Computed values

DFT (r2SCAN) gives ordered Ni₃Ga₀.₅Al₁.₅ (space group P2₁/m, monoclinic) a density of electronic states at ε_F of 0.53 per eV per atom.
DFT (r2SCAN) gives TaNbCrRu (space group F4̄3m, cubic) a density of electronic states at ε_F of 0.32 per eV per atom.
DFT (r2SCAN) gives Cu₃InS₄ (space group Pmn2₁, orthorhombic) a density of electronic states at ε_F of 0.61 per eV per atom.
r²SCAN+rVV10 gives CeEuO₂Br₂ (space group P4mm, tetragonal) a density of electronic states at ε_F of 1.45 per eV per atom.
DFT (r2SCAN) predicts that Co₃Ga₃Ge (space group R3̄m, rhombohedral) has a density of electronic states at ε_F of 0.40 per eV per atom.
DFT (r2SCAN) gives Sr3PaO6 (space group R-3) a density of electronic states at ε_F of 0.44 per eV per atom.
r²SCAN+rVV10 predicts that In₄GaBi₃ (space group C2/m, monoclinic) has a density of electronic states at ε_F of 0.43 per eV per atom.
DFT (r2SCAN) predicts that Ba2Sr3Si7 (space group P-62m) has a density of electronic states at ε_F of 0.23 per eV per atom.